Simulation summary

1. TaIrCo(10-10) slab (P6_3/mmc), 11.0 Å slab: N12 E_surf 2.80 J m⁻²
2. SrWO4 (C2/c), Pt-for-W substitution, site fraction 1/4: AM05 total spin moment ms of the cell 1.96 Bohr magnetons, max. atomic spin moment ms 0.617 Bohr magnetons
3. CaMg3Zn (P21/m), (010) surface, 6.4 Å film: BEEF-vdW work function 3.44 eV
4. Ta6Nb(10-11) slab (R-3), 8.2 Å slab: vdW-DF average DOS within approximately ±0.2 eV of the Fermi level 1.262 states/eV per atom
5. LaRuGe3 (I4mm), neutral missing La atom, 25-atom supercell, elemental reference states: r2SCAN formation energy 5.12 eV
6. Nb3WSe8, neutral missing Se atom (site 3 of 4) in a sheet, 36-atom supercell, elemental reference states: r2SCAN formation energy 2.05 eV
7. Mg2SiO4 (Cmc21): HISS calculated max. energy gap near EF 8.101 eV, calculated energy of the lowest unoccupied state relative to the highest occupied state 8.101 eV; vs measured: Mg2SiO4 (forsterite, Pnma): band gap = 7.8 eV
8. BiSeCl (Pnma): rev-vdW-DF2 CBM effective mass 0.35 mₑ
9. Pd2Ge (P31m), Ag-for-Ge substitution (site 2 of 2), site fraction 1/9: HSE06 average DOS within approximately ±0.4 eV of the Fermi level 0.246 states/eV per atom
10. W5MoNi2 (P-4m2): PET-OMat-S (machine-learned potential) elastic stiffness coefficient c44 74.28 GPa, highest Γ-point phonon frequency of the simulation cell 288.1 cm⁻¹, Poisson's ratio (Voigt–Reuss–Hill average) 0.323, longitudinal sound velocity vl (polycrystalline) 5.102 km s⁻¹, transverse sound velocity vt of the polycrystalline aggregate 2.608 km s⁻¹, Debye temperature derived from elastic moduli 353.7 K
11. Ba8La (I4/mmm): WC average DOS within approximately ±0.4 eV of the Fermi level 1.399 states/eV per atom
12. BaIr4In6(100) slab (I-42m), 10.5 Å slab: optB88-vdW (remark: doubtful: it includes the strain energy of another functional's geometry) E_surf 1.44 J m⁻²
13. Zn6S5Se (C2), neutral missing S atom (site 2 of 3), 36-atom supercell, elemental reference states: r2SCAN+D4 formation energy 4.20 eV
14. Co7CuAg2 (Amm2): EAM (force field) mean atomic volume 12.5 Å³ per atom
15. KInTe2 (I4/mcm): PBEsol calculated VBM–CBM gap 0.92 eV
16. Mg5Zr4 (I4/mmm): WC (remark: doubtful: it includes the strain energy of another functional's geometry) E_f 0.02 eV atom⁻¹